Calculated properties

At the BEEF-vdW level, AlP (space group #136) (+1.5% isotropic strain within the (100) plane) shows a strain energy per atom of 3.807 meV per atom and a mean in-plane stress (negative in compression) of 1.983 GPa.